ZrSrSi2O7 (C2) ((001) plane strained biaxially by -1%) was studied in DFT (PBEsol) (remark: without LO-TO splitting), where its top zone-centre optical mode equals 965 cm^-1.
Within r²SCAN+D3(BJ), ScYNa2S4 (P2/m) is found to have a mean clamped-ion dielectric constant of 5.099 and a directionally averaged long-wavelength refractive index of 2.258.
Within DFT (LDA), AgAuF6 (P312) is found to have a computed energy gap of 0.4 eV.
Within PBE0, Li6SbAs (P4/mmm) (1 + 1 superlattice) is found to have a computed energy gap of 2.0 eV.
Within OFR2, NiRu3Mo2 (P3m1) (shear strain of +2.25% between the [11-20] and [1-100] directions) is found to have a computed energy gap of 0.0 eV.
Ta2GaC MAX phase (P63/mmc) (+2.4% uniaxial strain along [1-100], other dimensions held) was studied in DFT (r2SCAN), where its density of states N(E) averaged over approximately E_F ± 0.2 eV equals 0.387 states/eV per atom, its strain energy per atom equals 8.516 meV atom⁻¹ and its uniaxial stress (tension positive) equals 7.702 GPa.
Mg3VRh4 (P4/mmm) was studied in MACE-MPA-0 (machine-learned potential), where its elastic stiffness coefficient c44 equals 73.21 GPa, its polycrystalline Poisson's ratio ν (Hill average) equals 0.299, its isotropic aggregate V_P equals 5.363 km/s, its transverse wave speed c_T in a polycrystalline solid equals 2.870 km/s and its Θ_D (elastic) equals 390.1 K.
Within DFT (r2SCAN), AlPdHf4 (I422) is found to have a density of states N(E) averaged over approximately E_F ± 0.2 eV of 0.966 states/eV per atom, a modulus of rigidity (Hill average) of 23.82 GPa, a Hill-averaged Young's modulus of 67.29 GPa, an elastic stiffness coefficient c11 of 168.8 GPa, an elastic stiffness coefficient c12 of 111.8 GPa and an elastic stiffness coefficient c13 of 108.0 GPa.